First-principles data

At the r2SCAN+rVV10 level, single Zr atom on a freestanding h-BN sheet, one layer thick, with one B atom removed (landing site, 71 atoms in the sheet supercell) shows a highest occupied eigenvalue aligned to the electrostatic vacuum potential on the atom's side of -3.33 eV and an E_LUMO vs. vacuum level on the side with the atom of -2.21 eV. At the r2SCAN+rVV10 level, one Pd atom on suspended single-layer 1T-HfS₂ with a closest-spaced pair of V_S, one per face (landing site, 46 atoms in the sheet supercell) shows a highest occupied eigenvalue aligned to the electrostatic vacuum potential on the atom's side of -4.97 eV and an E_LUMO vs. vacuum level on the side with the atom of -4.84 eV. At the HSE06+rVV10 on r2SCAN+rVV10 geometries level, one Cu atom on free-standing monolayer 1H-MoS2 with one S vacancy in the upper face, at 4% biaxial tension (where it lands from above, in a periodic sheet of 80 atoms) shows a highest occupied eigenvalue aligned to the electrostatic vacuum potential on the atom's side of -5.98 eV and an E_LUMO vs. vacuum level on the side with the atom of -5.05 eV. At the HSE06+rVV10 on r2SCAN+rVV10 geometries level, Na (single atom) / free-standing pristine hexagonal SiO₂ bilayer (landing site, 84 atoms in the sheet supercell) shows a highest occupied eigenvalue aligned to the electrostatic vacuum potential on the atom's side of -2.58 eV and an E_LUMO vs. vacuum level on the side with the atom of -2.27 eV. According to HSE06+rVV10 on r2SCAN+rVV10 geometries, one Ag atom on a substrate-free GaSe single layer with an isolated Se vacancy in the uppermost Se plane (relaxed adsorption geometry, approach from above, periodic sheet of 63 atoms) has a highest occupied eigenvalue aligned to the electrostatic vacuum potential on the atom's side of -4.57 eV and an E_LUMO vs. vacuum level on the side with the atom of -3.74 eV. At the r2SCAN+rVV10 level, Ir single atom on defective free-standing 1H-MoSe₂ monolayer with a seven-atom vacancy (1 Mo + its 6 Se neighbours) (landing site, 74 atoms in the sheet supercell) shows a highest occupied eigenvalue aligned to the electrostatic vacuum potential on the atom's side of -5.39 eV and an E_LUMO vs. vacuum level on the side with the atom of -5.10 eV. At the HSE06+rVV10 on r2SCAN+rVV10 geometries level, Fe single atom on pristine 1H-phase MoS₂ monolayer, free-standing (landing site, 81 atoms in the sheet supercell) shows a highest occupied eigenvalue aligned to the electrostatic vacuum potential on the atom's side of -5.18 eV and an E_LUMO vs. vacuum level on the side with the atom of -4.03 eV. According to r2SCAN+rVV10, one V atom on free-standing monolayer 1T-SnS2 with two S vacancies, one in each face and as close as they can be (where it lands, in a periodic sheet of 46 atoms) has a highest occupied eigenvalue aligned to the electrostatic vacuum potential on the atom's side of -5.41 eV and an E_LUMO vs. vacuum level on the side with the atom of -5.15 eV.